First-principles data

orthorhombic V$_2$IrB$_2$ (vanadium iridium boride) [Pnnm, orthorhombic], structure optimized with r2SCAN, axes chosen so that b > a > c; PBEsol + Boltzmann transport with a constant mean free path (remark: the same calculation in r2SCAN missed its lab check; so anisotropic that a polycrystal's value can lie far from the mean); apparent carrier density from the size of the mean Hall coefficient at 295 K 9.86 ×10²² cm⁻³; Hall mobility at 295 K per nm of mean free path 0.477 cm²/(V s)
tetragonal HfCuSi$_2$ (hafnium copper silicide) [P4/nmm, tetragonal], structure optimized with r2SCAN; HSE06 + Boltzmann transport with a constant mean free path (remark: the same calculation in r2SCAN missed its lab check); apparent carrier density from the size of the mean Hall coefficient at 295 K 1.23 ×10²² cm⁻³; Hall mobility at 295 K per nm of mean free path 3.47 cm²/(V s)
L12 ZrIr$_3$ [Pm-3m, cubic], structure optimized with r2SCAN; r²SCAN + Boltzmann transport with a constant mean free path (remark: this method missed its lab check); apparent carrier density from the size of the mean Hall coefficient at 295 K 3.77 ×10²² cm⁻³; Hall mobility at 295 K per nm of mean free path 1.97 cm²/(V s)
tetragonal LaOsGe$_3$ (lanthanum osmium germanide) [I4mm, tetragonal], structure optimized with r2SCAN; r²SCAN + SOC + Boltzmann transport with a constant mean free path (remark: the same calculation in r2SCAN missed its lab check); apparent carrier density from the size of the mean Hall coefficient at 295 K 5.87 ×10²² cm⁻³; Hall mobility at 295 K per nm of mean free path 0.524 cm²/(V s)
rhombohedral Ca$_3$Ni$_7$B$_2$ (calcium nickel boride) [R-3m, rhombohedral], structure optimized with r2SCAN; LAK + Boltzmann transport with a constant mean free path (remark: the same calculation in r2SCAN missed its lab check; so anisotropic that a polycrystal's value can lie far from the mean); apparent carrier density from the size of the mean Hall coefficient at 295 K 0.642 ×10²² cm⁻³; Hall mobility at 295 K per nm of mean free path 2.42 cm²/(V s)
Ni5Ga3 [Cmmm], r2SCAN structure, axes c < a < b; r²SCAN + Boltzmann transport with a constant mean free path (remark: this method missed its lab check); apparent carrier density from the size of the mean Hall coefficient at 295 K 2.91 ×10²² cm⁻³; Hall mobility at 295 K per nm of mean free path 1.65 cm²/(V s)
orthorhombic ScGe$_2$ (scandium germanide) [Cmcm, orthorhombic], structure optimized with r2SCAN, axes chosen so that b > a > c; r²SCAN + Boltzmann transport with a constant mean free path (remark: this method missed its lab check; so anisotropic that a polycrystal's value can lie far from the mean); apparent carrier density from the size of the mean Hall coefficient at 295 K 3.14 ×10²² cm⁻³; Hall mobility at 295 K per nm of mean free path 1.55 cm²/(V s)
rhombohedral Bi$_3$Se$_4$ (bismuth selenide) [R-3m, rhombohedral], structure optimized with r2SCAN; LAK + Boltzmann transport with a constant mean free path (remark: the same calculation in r2SCAN missed its lab check; without dispersion, so weakly bound layers or chains may lie too far apart; so anisotropic that a polycrystal's value can lie far from the mean); apparent carrier density from the size of the mean Hall coefficient at 295 K 0.768 ×10²² cm⁻³; Hall mobility at 295 K per nm of mean free path 2.51 cm²/(V s)